First-principles data

With BLYP, we obtain for MgZn3Se4 [P3m1] (on the lattice of MgZn3S4) a calculated direct gap E_g,dir of 1.787 eV.

Calculations on Pb₂Cd₂AsP₂Sb [C2] with PET-OMat-S (machine-learned potential) yield a wavenumber of the lowest-lying optical phonon at the Brillouin zone centre (negative if imaginary) of 38.34 1/cm.

With r2SCAN meta-GGA, we obtain for Ga₂TiMg [P4/mmm] (+1.6% uniaxial strain along [001]) (remark: without LO-TO splitting) a top zone-centre optical mode of 328 1/cm.

Calculations on CuHfGe [P6₃/mmc] with DFT (PBEsol) yield an enthalpy of formation of -0.51 eV per atom.

Calculations on Nb₂Hf₂TiTaSi₄ [P2/m] with HSE03 yield a N(E) within ~0.4 eV of E_F of 0.295 states/eV per atom and an energy relative to the composition-weighted average of TaTiNb₄Si₄ and TaTiHf₄Si₄ in their P4/m forms of -5.330 meV per atom.

Calculations on Sn₂PdSrSi [I4mm] with HSE12s yield a wavenumber of the lowest-lying optical phonon at the Brillouin zone centre (negative if imaginary) of 91.31 1/cm.

With HSE06 hybrid DFT, we obtain for PdSrO₃ [C2/m] (+1% biaxial strain in the (010) plane) a calculated energy gap of 3.07 eV.

Calculations on Sr₃As₂ [P-3m1] (on the lattice of Ca3As2) with DFT (PBEsol) yield a wavenumber of the lowest-lying optical phonon at the Brillouin zone centre (negative if imaginary) of 98.52 1/cm.

Calculations on La3GaC [Pm-3m] (on the lattice of Gd3GaC) with PET-OMat-S (machine-learned potential) yield a wavenumber of the lowest-lying optical phonon at the Brillouin zone centre (negative if imaginary) of -175.6 1/cm.

With GW (G0W0 from r2SCAN), we obtain for GaAgSTe [Cc] a calculated energy gap of 1.64 eV.

With DFT (PBEsol), we obtain for CaO₂ [C2/c] (-1.5% biaxial strain in the (001) plane) a ΔE vs. the undeformed cell of 3.865 meV per atom and a mean in-plane normal stress in the tension-positive convention of -3.091 GPa.

Calculations on WAg₂S₄ [I-42m] (+3% uniaxial strain along [100]) with r2SCAN+rVV10 yield a wavenumber of the lowest-lying optical phonon at the Brillouin zone centre (negative if imaginary) of 46.63 1/cm.

With DFT (PBEsol), we obtain for AlReGe [P4/nmm] (on the lattice of ReAlSi) (remark: doubtful: the gap is so narrow that the bands may be crossed or inverted) a calculated direct gap E_g,dir of 0.922 eV.

With PET-OMAD-S (machine-learned potential), we obtain for Hf₃SiO₈ [I-42m] an atomic volume of 10.4 Å³ per atom.

With DFT (PBEsol), we obtain for Al₂Cu₃Mo [P4/mmm] an atomic volume of 12.9 Å³ per atom.

With r2SCAN meta-GGA, we obtain for ordered SrMg₀.₅Zn₀.₅ [P4mm] a mass density of 3.258 g/cm3, a nearest-neighbor distance averaged over all atoms of 3.250 Å, a lattice constant a of 3.793 Å, a cell parameter along the c axis of 9.383 Å and a ⟨d⟩ from the Zn site to its 4 NNs of 2.982 Å.

With vdW-DF3-opt1, we obtain for orthorhombic RuB₂ (+1% biaxial strain in the (100) plane, other dimensions held) a N(E) within ~0.2 eV of E_F of 0.211 states/eV per atom, a ΔE vs. the undeformed cell of 4.002 meV per atom and a mean in-plane normal stress in the tension-positive convention of 7.469 GPa.

With HSE06 hybrid DFT, we obtain for PbSi₃ [P-6m2] a N(E) within ~0.2 eV of E_F of 0.123 states/eV per atom.

With DFT (PBEsol), we obtain for Sr₃STe₂ [I4/mmm] (remark: doubtful) an average electron effective mass of 0.34 m_e.

With DFT-LDA, we obtain for SnCaAg₂S₄ [I-42m] an enthalpy of formation of -0.77 eV per atom.

Calculations on PbGe₃ [C2/m] with DFT-LDA yield an atomic volume of 25.4 Å³ per atom.

With DFT (PBEsol), we obtain for Sc₂S₂Se [Immm] a bulk modulus of 58 GPa.

Calculations on MgRuPdIn [F-43m] with PET-OMat-S (machine-learned potential) yield a wavenumber of the lowest-lying optical phonon at the Brillouin zone centre (negative if imaginary) of 145.1 1/cm.

With r2SCAN+D3(BJ), we obtain for GaKGeS₄ [I-4] an atomic volume of 25.2 Å³ per atom.

Calculations on ScTa2Ga4 [I4/mmm] with DFT (PBEsol) yield an enthalpy of formation of -0.41 eV per atom.

Calculations on GaOsZr [P-62m] with DFT (PBEsol) yield a bulk modulus of 205 GPa.

Calculations on Y2O2S [C2/c] with PBE0 yield a calculated direct gap E_g,dir of 5.092 eV.

Calculations on HfSc₂Te₄ [Cmmm] with PET-OMat-S (machine-learned potential) (remark: without LO-TO splitting) yield a top zone-centre optical mode of 226 1/cm.

With HSE06 hybrid DFT, we obtain for CrB-type ScSi [Cmcm] a N(E) within ~0.2 eV of E_F of 0.388 states/eV per atom and a ⟨v_F⟩ of 5.669 10⁵ m/s.

With MACE-MPA-0 (machine-learned potential), we obtain for CrBaF₆ [R-3m] (-0.5% biaxial strain in the (0001) plane) (remark: without LO-TO splitting) a top zone-centre optical mode of 551 1/cm.

With DFT (PBEsol), we obtain for TaRh2Ni [P4/mmm] a wavenumber of the lowest-lying optical phonon at the Brillouin zone centre (negative if imaginary) of 127.7 1/cm, a 300 K lattice-scattering resistivity in the basal plane of 18.16 μΩ-cm, a ρ_ph(300 K) along c of 20.75 μΩ-cm, an e-ph coupling constant of 0.274 and a 300 K electron mean free path of 7.235 nm.

Calculations on Ir₂As₂TeSe [P2₁] with PET-OMat-S (machine-learned potential) yield an isotropic aggregate V_S of 2.882 km/s and an elastic-constant Debye temperature T_D of 355.0 K.